First-principles data

SeTe2Zn3 (P3m1, trigonal), neutral antisite Te on the Se sublattice (Te_Se) (site 2 of 2), pure-element reservoirs, 36-atom supercell by LDA (remark: doubtful: it includes the strain energy of another functional's geometry) → ΔEf 0.2 eV
NiTi2 (Fm-3m, cubic), neutral Ni monovacancy (V_Ni), supercell size: 24 atoms, chemical potential limit: Ni-rich by PET-OMat-S (machine-learned potential) → ΔEf 2.0 eV
ordered Ga0.8Al0.2As (Imm2, orthorhombic), neutral As monovacancy (V_As) (next to 1 Al and 3 Ga), pure-element reservoirs, 30-atom supercell by MACE-MPA-0 (machine-learned potential) → ΔEf 2.8 eV
PdSSe (P2_1/c, monoclinic), neutral Se monovacancy (V_Se), pure-element reservoirs, 24-atom supercell by PW91 (remark: doubtful: it includes the strain energy of another functional's geometry) → ΔEf 1.0 eV
Lu2PbPd2 (P4/mbm, tetragonal), neutral Lu monovacancy (V_Lu), pure-element reservoirs, 30-atom supercell by PBEsol (remark: doubtful) → ΔEf 3.2 eV
SSeTeZn3 (P3m1, trigonal), neutral Zn monovacancy (V_Zn) (next to 1 S and 3 Se), pure-element reservoirs, 36-atom supercell by PBE (remark: doubtful: it includes the strain energy of another functional's geometry) → ΔEf 2.7 eV
Ta4N4SeS3 (I4mm), neutral N vacancy, 24-atom cell, from the pure elements by PET-MAD-S 1.6 (machine-learned potential) → ΔEf 2.2 eV
Hg2Zn3S2Se3 (Cm), neutral Hg vacancy (next to 3 S and 1 Se), 30-atom cell, from the pure elements by PBE (remark: doubtful: it includes the strain energy of another functional's geometry) → ΔEf 1.3 eV